Computed values

According to DFT-PBEsol, S replacing Se in Sc3Bi2Se (C2/m) (sublattice concentration 1/6) has a near-Fermi-level density of states (DOS, window half-width ≈ 0.4 eV) of 0.460 states/eV per atom.
According to DFT (LDA), V2GaC MAX phase has a near-Fermi-level density of states (DOS, window half-width ≈ 0.4 eV) of 0.582 states/eV per atom.